Computed values

According to PBEsol, a neutral ruthenium monovacancy (VRu) in TiNbRu₂ intermetallic (P4/mmm, tetragonal) (supercell of 32 atoms) has a mean outward relaxation of the nearest neighbours around the defect of -0.089 Å and a maximum host-atom displacement of 0.117 Å.